| Crystal | Case | Theory | Remark | Result |
|---|---|---|---|---|
| rutile-structured TiO2 with 2 aluminum substituted for titanium and 1 missing oxygen atom per 8 formula units | lowest-energy config. found, (001) film, ε_biaxial = +2%, SG Cm | r²SCAN+rVV10 | not checked against measurements | mean distance between aluminum and its coordinating neighbours 1.884 Å; shortest Al bond length 1.779 Å; effective number of nearest neighbors around Al 5.4; maximum displacement d_max of Al from its ideal site 0.29 Å; mean distance between titanium and its coordinating neighbours 1.931 Å; shortest Ti bond length 1.740 Å |
| 180° ferroelectric domain wall lying in the (21-30) plane of wurtzite Al0.917B0.083N | kinked IDB*, kink spacing 2½ cells, migrating by kink motion, single random configuration of 216 sites | r²SCAN+rVV10 | - | mean bond distance around Al atoms in the domain interior 1.884 Å; mean bond distance around B atoms in the domain interior 1.666 Å; ⟨d(Al)⟩ at the DW 1.878 Å; ⟨d(B)⟩ at the DW 1.639 Å |
| 180° ferroelectric domain wall lying in the (10-10) plane of wurtzite AlN | zigzag-type domain wall, IDB* configuration, strained biaxially by -3% transverse to the polar axis | r²SCAN+rVV10 | - | mean bond distance around Al atoms in the domain interior 1.861 Å; ⟨d(Al)⟩ at the DW 1.851 Å; avg. Al bond length, DW migration TS 1.843 Å |
| 180° ferroelectric domain wall lying in the (11-20) plane of wurtzite Al0.917Mg0.042Zr0.042N | armchair inversion domain boundary, single random configuration of 240 sites | r²SCAN+rVV10 | - | mean bond distance around Al atoms in the domain interior 1.895 Å; mean bond distance around Mg atoms in the domain interior 2.036 Å; mean bond distance around Zr atoms in the domain interior 2.050 Å; ⟨d(Al)⟩ at the DW 1.888 Å; ⟨d(Mg)⟩ at the DW 2.030 Å; ⟨d(Zr)⟩ at the DW 2.052 Å |